Simulation summary

Formula  Space group  Theory  Optical reflectivity R at 450 nm [%]  Optical reflectivity R at 550 nm [%]  Optical reflectivity R at 633 nm [%]  Optical reflectivity R at 650 nm [%]
AuO2Y2  I4/mmm, no. 139  DFT-r2SCAN  19  9  46  47
CaMgRhIn3  Pmma  DFT-r2SCAN  59  61  60  60
F5Ni2  C2/m, no. 12  r2SCAN+U  6  14  25  27
AlCa2Cu4Ge3  P-4m2, no. 115  DFT-r2SCAN  38  54  56  57
Al3BTa5  P63/mcm, no. 193  DFT-r2SCAN  49  57  54  53
InNb6Zn  Cmmm, no. 65  DFT-r2SCAN  56  61  61  61
NdB6  Pm-3m  DFT-r2SCAN  25  11  20  39
GaLi2Zn  F-43m, no. 216  DFT-r2SCAN  34  36  84  86